Simulation summary

monoclinic Pd$_{8}$SbSe$_{2}$ (C2/m), (1 0 0) surface, 20.9 Å film by vdW-DF2 (remark: doubtful: it includes the strain energy of another functional's geometry) => surface energy γ 0.4 J m⁻²
WPt8 (I4/mmm), (001) surface, 7.8 Å film by r2SCAN => surface energy γ 2.3 J m⁻²
orthorhombic Al$_{2}$CoHf (Cmcm), (0 0 1) surface, 13.2 Å film by r2SCAN => surface energy γ 2.2 J m⁻²
hexagonal GaCu$_{3}$Ca$_{2}$ (P6$_{3}$/mmc), (10-10) surface, 4.6 Å film by PBEsol => surface energy γ 0.8 J m⁻²
Ta2Si (I4/mcm), (100) surface, 6.1 Å film by PBEsol => surface energy γ 3.5 J m⁻²
tetragonal CuYbSb$_{2}$ (P4/nmm), (1 0 1) surface, 11.7 Å film by HSE06 (remark: doubtful: it includes the strain energy of another functional's geometry) => surface energy γ 0.6 J m⁻²
monoclinic tungsten diarsenide (WAs$_{2}$) (C2/m), (0 1 0) surface, 6.6 Å film by PBEsol => surface energy γ 1.6 J m⁻²
BaMgSnAs2 (Cmc21), (100) surface, 9.1 Å film by PBEsol => surface energy γ 0.6 J m⁻²
Sc2S3 (C2/c), (010) surface, 5.4 Å film by WC (remark: doubtful: it includes the strain energy of another functional's geometry) => surface energy γ 0.6 J m⁻²
tetragonal In$_{2}$Ni$_{4}$Sr (I4/mcm), (1 0 1) surface, 13.8 Å film by r2SCAN+rVV10 (remark: doubtful: it includes the strain energy of another functional's geometry) => surface energy γ 1.4 J m⁻²
tetragonal LaBa$_{8}$ (I4/mmm), (1 0 0) surface, 6.3 Å film by r2SCAN+SOC (remark: doubtful: it includes the strain energy of another functional's geometry) => surface energy γ 0.4 J m⁻²
monoclinic AlCu$_{2}$Co (C2/m), (0 1 0) surface, 4.0 Å film by HSE06 (remark: doubtful: it includes the strain energy of another functional's geometry) => surface energy γ 1.6 J m⁻²
rhombohedral Hg$_{2}$Cd$_{2}$STe$_{3}$ (R3m), (11-20) surface, 9.0 Å film by PBEsol => surface energy γ 0.2 J m⁻²
monoclinic LuSeO$_{3}$F (P2$_{1}$/m), (0 1 0) surface, 13.8 Å film by r2SCAN+rVV10 (remark: doubtful: the cells may differ in a second way, such as a distortion that only some of them made, so their differences needn't come from the stated change) => surface energy γ 0.6 J m⁻²
orthorhombic CaCs$_{2}$ClI$_{3}$ (Immm), (0 1 0) surface, 15.1 Å film by vdW-DF-C09 (remark: doubtful: it includes the strain energy of another functional's geometry) => surface energy γ 0.3 J m⁻²
MnCo3 (I4/mmm), (100) surface, 3.5 Å film by HSE06 (remark: doubtful: it includes the strain energy of another functional's geometry) => surface energy γ 1.3 J m⁻²